First-principles data

## OH-terminated m-HfO₂(1̄11) (terminal OH: 2.3 nm⁻², bridging OH: 2.3 nm⁻²), surface Hf atom (bonded to 6 O and H; 1.9 Å below the adsorbate-free surface's top heavy atom) beside intact adsorbed SiH3Cl, 0.76 nm⁻² coverage
HSE06 ΔSCF on r²SCAN+rVV10 geometries results
remark: its lab check passed, but had no case like this; partly dissociated, with a bond stretched by over 18%; its calibration, in a metal, may not carry over; at best metastable, as a reacted form is lower; less sure for a transition metal in a compound
Hf 4f7/2 core ionization energy (relative to the vacuum level of the surface with no adsorbate, calibrated using one experimental peak): 21.37 eV